| compound | symmetry | case | experiment | theory | remark | result |
|---|---|---|---|---|---|---|
| Al5PBi2Sb2 | R3m, no. 160 | +1.6% biaxial strain in the (0001) plane | - | GAM | - | lowest optical phonon at the zone centre (negative if imaginary) 30.21 cm⁻¹ |
| B2AsSb | R3m, no. 160 | on the lattice of B2PSb | - | evGW0@r2SCAN | - | calculated smallest direct gap 2.300 eV |
| InZn3Ba | I4mm, no. 107 | - | - | optB88-vdW | - | density of states within about 0.2 eV of the Fermi level 0.594 states/eV per atom |
| InCd2Ba2 | Immm, no. 71 | - | - | PBEsol | - | lowest optical phonon at the zone centre (negative if imaginary) 39.40 cm⁻¹; electron-phonon coupling constant λ 0.870; electrons' mean free path at 300 K 2.456 nm |
| V2SrO6 | C2/m, no. 12 | - | - | PBEsol | - | lowest optical phonon at the zone centre (negative if imaginary) 92.19 cm⁻¹; mean electronic relative permittivity 5.073; long-wavelength refractive index (mean over directions) 2.252 |
| HfLaNaO4 | P4/nmm, no. 129 | - | - | r2SCAN+D3(BJ) | without LO-TO splitting | highest zone-center phonon frequency 791 cm⁻¹ |
| HfCdMg5O8 | Immm, no. 71 | - | - | r2SCAN | - | mean electron effective mass 0.35 electron masses |
| 3R-MoSe2 | - | +0.5% uniaxial strain along [1-100] | - | rVV10 | - | energy relative to the unstrained cell 0.239 meV/atom; uniaxial stress, positive in tension 0.719 GPa |
| Gd2O2Se | P-3m1, no. 164 | - | - | MACE-MPA-0 (machine-learned potential) | - | highest zone-centre vibration of the computed cell 452.1 cm⁻¹ |
| L10 MnPt | - | -1.6% uniaxial strain along [001] | unstrained MnPt (β1, primitive tetragonal, P4/mmm): a = 2.827 Å (50 at.% Pt, c/a = 1.298, X-ray diffraction) | r2SCAN | doubtful: the run may have ended in a false, metastable or unconverged electronic or spin state | lattice constant a 2.861 Å; lattice constant c 3.602 Å |
| Ce3NaRb2S6 | C2/m, no. 12 | - | - | PBEsol+SOC | - | net magnetic moment 0.2 μB per atom |
| NbFr2SeCl5 | I4mm, no. 107 | -1.5% uniaxial strain along [001] | - | r2SCAN | - | lowest optical phonon at the zone centre (negative if imaginary) 35.30 cm⁻¹; mean electronic relative permittivity 3.234; long-wavelength refractive index (mean over directions) 1.798; birefringence (extraordinary less ordinary index) 0.088 |
| BaPdAu2 | R-3m | - | - | BEEF-vdW | - | calculated band gap 0.0 eV |
| Ru3Zr5 | P4/mmm, no. 123 | on the lattice of Ti5Ru3 | - | HSE06 | - | calculated band gap 0.0 eV |
| Bi4InTl3Ba4 | Cm, no. 8 | - | - | HSE06 | doubtful: it includes the strain energy of another functional's geometry | formation energy -0.7 eV per atom |
| RbCsHBr | R3m, no. 160 | - | - | r2SCAN+D3(BJ)-ATM | - | volume 37 Å³ per atom |